Task: estimate the ωB97M-V//ωB97X-D3(BJ) result for gaseous SOBr (name: bromooxosulfur).
Answer: weight of S-centered 3p orbitals in the vertical-ionization hole orbital 53 %, weight of O-centered 2p orbitals in the vertical-ionization hole orbital 32 %, weight of Br-centered 4p orbitals in the vertical-ionization hole orbital 14 % and √⟨r²⟩ of the orbital emptied upon vertical ionization 1.6 Å

Q: What does r2SCAN meta-GGA give for an In atom (bonded to 6 O; 3.58 Å from the defect) at interstitial H (charge +1; as a hydroxyl; nearest metals In at 2.7 Å, In at 2.8 Å, In at 2.8 Å, In at 3.0 Å and In at 3.0 Å) in In-Ga-O in the amorphous phase (In:Ga at. ratio 3:1) (remark: not checked against measurements; a learned potential made the glass; includes a lasting rearrangement of the glass; without the cell's charged background, about 0.2 eV higher per unit of positive charge; with the core hole its sign may differ)?
A: The ΔE_B(In 1s, initial state) with respect to the pristine-film In average is -0.03 eV and the initial-state chemical shift of the In 1s XPS binding energy from the same atom's defect-free value is 0.35 eV.

Q: What does PBE0-D3(BJ) give for gaseous Ti(NMe2)2(OH)2?
A: The interatomic distance between the central titanium atom and the nitrogen atom of the ligand is 1.879 Å, the d_min(Ti-O), central atom to ligand is 1.818 Å, the upper end of the range of central Ti to ligand O distances is 1.829 Å, the intrinsic atomic orbital partial charge on the central titanium is 1.44 e and the Bader charge of the central Ti atom is 2.22 e.

Q: What does one-shot HSE06 on r²SCAN+rVV10 orbitals and geometries give for a free-standing (110) film of 2 cation layers cut from rutile (P42/mnm) TiO2 (bare) (remark: not checked against measurements; one-shot gaps come out too wide in this compound; the k-mesh can miss a band edge)?
A: The mean of the top- and bottom-surface EAs is 4.10 eV and the calculated energy gap (counting any surface states) is 4.42 eV.

Q: What does r2SCAN meta-GGA give for Ru (P6_3/mmc, #194) (under [10-10] uniaxial compressive stress) (remark: past the first instability in r2SCAN)?
A: The minimum phonon frequency over q-points commensurate with a small supercell at a compressive strain of 11% (excluding acoustic modes at Γ, imaginary given as negative) is -2.26 THz.

Task: estimate the transition-state theory on rev-vdW-DF2//r²SCAN+rVV10 result for PCl3 adsorbed on amorphous SiO2 with 4.1 OH/nm² (1.45 nm² surface unit cell, gas-phase pressure of 10 Pa) (remark: not checked against measurements; one patch of a glass that a learned potential made; the slab has a lower form).
Answer: common logarithm of the fraction of sites occupied by the intact molecule at equilibrium at 250 °C, disregarding reactions -7.1

Q: What does HSE06 on r²SCAN geometries give for an O atom (bonded to 1 In and 3 Zn at 1.95 to 2.15 Å) in In-Zn-O in the amorphous phase (In:Zn at. ratio 1:3) (quenched structure 2, no defects) (remark: such values missed their lab check; a learned potential made the glass)?
A: The oxygen-17 quadrupolar coupling C_Q is 2.98 MHz.

Task: estimate the B2GP-PLYP-D3(BJ)//ωB97X-D3(BJ) result for the gas-phase dissociative electron attachment e⁻ + AlCl3(SMe2) → AlCl2(SMe2)⁻ (as loosely held pieces) + Cl (remark: not checked against measurements).
Answer: 0 K thermochemical limit for the reaction 3.62 eV

Task: estimate the HSE06 hybrid DFT result for an oxygen–aluminum divacancy in θ-Al2O3 (charge +1, spin 1, on the Al site with 4 O at a mean 1.77 Å and the O site with 3 Al at a mean 1.83 Å, about C1 symmetry, nucleus: Al with 4 O at 1.75 to 1.79 Å, 3.41 Å from the atom with the most spin) (remark: the isotropic part lacks core polarization).
Answer: ²⁷Al isotropic hyperfine coupling constant -7.98 MHz and ²⁷Al anisotropic hyperfine constant b (A∥ = a + 2b) -0.34 MHz

Q: What does DFT (PBEsol) give for the asymmetric 44.4° grain boundary (1 -11 5)/(-1 -1 1) (Σ21) in CsCl-type RuAl (remark: not checked against measurements)?
A: The grain boundary energy per unit area is 1.8 J/m².

Q: What does rev-vdW-DF2 give for Ta in place of one Si atom 4.4 Å below the Co/Si-terminated CoSi(100) surface?
A: The Ta height above the topmost atoms of the clean surface is -4.31 Å, the displacement Δr of Ta from its nominal lattice site is 0.12 Å, the minimum Ta–Co interatomic distance is 2.43 Å, the minimum Ta–Si interatomic distance is 2.72 Å, the partial charge on Ta from Bader analysis is 1.15 e and the maximum host-atom displacement is 0.26 Å.

Q: What does DFT-LDA give for AlN:Zn,V (25 and 12.5 cat%, respectively), layered hexagonal structure with the layers fixed flat (unstressed, disorder represented by a single Al30Zn12V6N48 quasirandom cell) (remark: not checked against measurements)?
A: The energy above the wurtzite phase is 149.4 meV per formula unit.

Q: What does transition-state theory on r²SCAN+rVV10 give for one CH4 molecule in borophosphosilicate glass with a 3:2:14 molar ratio of boron to phosphorus to silicon (model composition Si28B6P4O75) (at the bottleneck of one simulation cell, centered 2.88 Å from the nearest atom of the unperturbed glass, shortest guest–host contact H···O 2.45 Å) (remark: not checked against measurements; the glass is a bond-switching model; bonds of the glass change; the gas only turns or shifts at the saddle; counted from a lower form of the glass; uncertain by an order of magnitude or more; a real film may be far more permeable)?
A: The log_10 of the 25 °C dilute-gas permeability through that cell, expressed in mol s⁻¹ m⁻¹ Pa⁻¹ is -32.1, the log_10 of the 200 °C dilute-gas permeability through that cell, expressed in mol s⁻¹ m⁻¹ Pa⁻¹ is -25.4, the log_10 of the 400 °C dilute-gas permeability through that cell, expressed in mol s⁻¹ m⁻¹ Pa⁻¹ is -21.9 and the log_10 of the 900 °C dilute-gas permeability through that cell, expressed in mol s⁻¹ m⁻¹ Pa⁻¹ is -18.2.

Q: What does RPBE give for Heusler AlScNi2 (remark: not checked against measurements)?
A: The ρ₀ × λ, isotropic constant electron mean free path is 9.13 ×10⁻¹⁶ Ω m².

Q: What does PW6B95-D3(BJ)//ωB97X-D3(BJ) give for the ligand-exchange pathway from BF3 + AlCl3 to BClF2 + AlCl2F in the gas phase (remark: not checked against measurements)?
A: The enthalpy of reaction at 298 K is 42.8 kJ/mol.

Task: estimate the r2SCAN meta-GGA result for Ag (Fm-3m, #225) (sheared along [100] on (001), cell otherwise free to relax).
Answer: strain perpendicular to the slip plane at a shear strain of 1.4% 0.0 %, strain perpendicular to the slip plane at a shear strain of 3.5% 0.5 %, strain perpendicular to the slip plane at a shear strain of 7% 1.6 %, strain perpendicular to the slip plane at a shear strain of 8.8% 2.3 %, strain perpendicular to the slip plane at a shear strain of 10.5% 3.1 % and strain perpendicular to the slip plane at a shear strain of 11.4% 3.6 %

Q: What does HISS give for substitutional N on the O site in amorphous Ga-Zn-O (Ga:Zn = 1:1) (O site, d(Ga–O) = 1.83, 1.88 Å and d(Zn–O) = 1.99 Å in the defect-free cell) (remark: a learned potential made the glass; not checked against measurements, and a related check on crystals missed; a single hole may be bound too weakly; one site in one model)?
A: The (+1/0) donor level below the conduction band is 2.07 eV, the (0/-1) acceptor level below the conduction band is 1.39 eV, the (+1/0) donor level above the valence band is 1.84 eV and the (0/-1) acceptor level above the valence band is 2.52 eV.

Task: estimate the PBEsol ΔSCF on r²SCAN+rVV10 geometries result for a surface O atom (bonded to 3 Hf, and to Hf of the adsorbate; 1.4 Å below the adsorbate-free surface's top heavy atom) beside the adsorbed product of the step O-H* + O-Hf(NEt2)3* → (O)2Hf(NEt2)2* + HNEt2 (earlier: Hf(NEt2)4 binds at O-H and loses NEt2 as HNEt2) on hydroxylated monoclinic HfO2(-111), with 2.3 terminal OH and 2.3 bridging OH per nm² (coverage 0.76 per nm²) (remark: its lab check passed, but had no case like this; the product may have lower forms).
Answer: O 1s core-electron binding energy (CEBE) from the adsorbate-free substrate's vacuum level on a scale anchored to one measured line 534.90 eV and E_B(O 1s) − E_B(substrate O 1s) -0.45 eV

Task: estimate the rev-vdW-DF2 result for solid Ti(C8H14NO2)2(OiPr)2 (C8H14NO2 has SMILES CCN(CC)C(=O)C=C(C)[O-]) (hypothetical molecular crystal, P21/c, primitive cell containing 4 f.u., structure prototype: the Zr analog) (remark: this method missed its lab check on differences between like compounds; this functional's sublimation energies depend on the pseudopotentials).
Answer: static sublimation energy without vibrational contributions 172.4 kJ/mol, ΔH_sub(298 K) estimated as ΔE_static − 2RT 167.4 kJ/mol, static sublimation energy without molecular relaxation 192.0 kJ/mol and intramolecular energy change on going from the crystal conformation to the relaxed gas-phase conformation -19.6 kJ/mol

Q: What does PBE0-D3(BJ)//ωB97X-D3(BJ) give for the gas-phase ion-pair formation e⁻ + Ag(MeCp) → Ag⁺ + MeCp⁻ + e⁻ (remark: not checked against measurements)?
A: The 0 K thermochemical limit for the reaction is 7.42 eV.

Task: estimate the r2SCAN meta-GGA result for wurtzite AlN co-doped with Ca (16.7% of cation sites) and Ti (16.7% of cation sites) ((0001) film, in-plane biaxial strain -2%, a single quasi-random Al32Ca8Ti8N48 configuration) (remark: not checked against measurements).
Answer: basal-plane static dielectric constant at fixed strain 9.94 and ε_zz (static, z ∥ c) at constant strain 12.35

Q: What does r²SCAN on r²SCAN+rVV10 geometries give for a slab model of the orthorhombic Pca21 ZrO2 (111) surface (free-standing, 5 cation layers) (polar direction c, surface excess of 4 O per 46 Å² on each side, as peroxo species) (remark: not checked against measurements; includes the effect of the field from its faces' net charge)?
A: The surface excess energy per unit area relative to the parent crystal and gaseous O2 at 0 K, averaged over both sides is 2.081 J/m², the total energy referenced to the bulk monoclinic (P21/c) crystal and isolated O2 molecules at T = 0 K is 644.3 meV per cation and the E_ads per O bound as peroxide (vs. bare film + O2, negative if favorable) is 0.523 eV.

Task: estimate the r²SCAN+rVV10//rev-vdW-DF2 result for the reaction Al(C2H5)3I* → Al(C2H5)2I* + C2H5* on Al-terminated θ-CuAl2(001) (remark: the same calculation in rev-vdW-DF2 missed its lab check; the saddle is mainly another motion than the bond's breaking).
Answer: activation energy (E_a) relative to the adsorbed reactant state 0.47 eV

Task: estimate the r²SCAN+rVV10//rev-vdW-DF2 result for *CH2CCHCH → *CHCHCCH + *H over Rh(111) (remark: not checked against measurements; the slab's lower magnetic state isn't used).
Answer: surface reaction energy ΔE, each adsorbate in its own cell -0.08 eV

Q: What does r2SCAN meta-GGA give for an O atom (bonded to 3 Ga; 3.73 Å from the defect) at interstitial H (charge -1; as a hydroxyl; nearest metals Ga at 2.4 Å, Ga at 2.5 Å, Ga at 2.5 Å, Ga at 2.6 Å and Ga at 2.7 Å) in amorphous form of Ga2O3 (remark: such values missed their lab check; a learned potential made the glass; metals trap two of the electrons, and in HSE06 such forms are almost never as stable as charge +1; includes a lasting rearrangement of the glass)?
A: The oxygen-17 quadrupolar coupling C_Q is 5.09 MHz and the EFG asymmetry parameter η is 0.67.

Task: estimate the HSE06 on r²SCAN geometries result for the Frank partial bounding an extrinsic stacking fault in BP (F-43m, #216) (Burgers vector 1/3⟨111⟩, line along ⟨110⟩, fault plane (111), core structure: 5/7 ring, with every atom fourfold, dipole array with cores 16 Å apart) (remark: this method missed its lab check; the cell has little or no gap, so it may not be converged; an electronic state is unsure).
Answer: energy of the highest occupied state above the bulk valence band maximum, taken over both cores, for a bulk band gap of 1.96 eV 0.59 eV and LUMO energy above the bulk valence-band edge, both cores considered, with a bulk bandgap of 1.96 eV 0.97 eV

Q: What does ωB97M-V/C-PCM//B3LYP-D4 give for aqueous-phase scission of the silicon–germanium bond in SiHF2-GeH3 (a molecular model for SiGe) by the F⁻ ion (3 additional explicit water molecules, 1 M etchant, associative mechanism) (remark: this method missed its lab check)?
A: The ΔG_RC relative to isolated reactants (T = 25 °C) is 28.9 kJ/mol, the ΔG for forming the first intermediate, an adduct, from the separate reactants at 25 °C is -20.5 kJ/mol, the relative Gibbs energy of the adduct INT2 (25 °C, separated reactants as zero) is 6.2 kJ/mol, the free energy of the third transition state (Si-Ge bond breaking) with respect to the isolated reactants at 25 °C is 22.4 kJ/mol, the INT3 free energy at 25 °C referenced to infinitely separated reactants (after bond scission, with a new group on the reaction center) is -1.0 kJ/mol and the Gibbs energy ΔG of the post-reactive complex relative to the reactants at infinite separation (25 °C) is -120.8 kJ/mol.

Task: estimate the B2GP-PLYP-D3(BJ)//ωB97X-D3(BJ) result for the gas-phase ion-pair formation e⁻ + Mo(PhEt)(CO)2 → Mo(CO)2⁻ + PhEt⁺ + e⁻ (PhEt: ethylbenzene) (remark: not checked against measurements).
Answer: 0 K thermochemical limit for the reaction 10.75 eV

Task: estimate the PBE0-D3(BJ)//ωB97X-D3(BJ) result for the gas-phase diatomic SiO dissociating to Si + O (remark: not checked against measurements).
Answer: ΔE_diss(0 K) 7.83 eV

Task: estimate the r2SCAN meta-GGA result for Ni on Ta's site at the coherent twin boundary on (112) in Ta (Im-3m) (after sliding sideways from the ideal structure) (remark: not checked against measurements).
Answer: ΔE_seg (site adjacent to the fault plane, nearest position, negative = segregation favored) 0.009 eV

Q: What does DFT-LDA give for perovskite-type CaTiO3 in which zirconium replaces 4 of the titanium atoms in 8 formula units (one SQS supercell relaxed to zero stress, P1 symmetry) (remark: not checked against measurements)?
A: The calculated energy gap is 2.92 eV.

Task: estimate the DD-PBE0 on HSE06 geometries result for Al on Si's site next to interstitial H in Si2N2O (Cmc21) (charge -1, spin 1/2, about C1 symmetry, nucleus: N with 3 Si at 1.71 to 1.74 Å, 2.55 Å from the atom with the most spin) (remark: this charge is never the stable one).
Answer: isotropic hyperfine parameter A_iso of ¹⁴N 6.32 MHz, ¹⁴N dipolar HFCC A_dip (A∥ = A_iso + 2A_dip) 1.93 MHz, ¹⁴N NQCC -2.19 MHz and Voronoi spin population of the atom 0.031 electrons